Crystal  Space group  Functional  Result
K2TlPO4  Imm2, #44  MACE-MPA-0 (machine-learned potential)  bulk modulus 32 GPa
RbPrS2  R-3m, #166  LDA  magnetic moment 0.5 μB per atom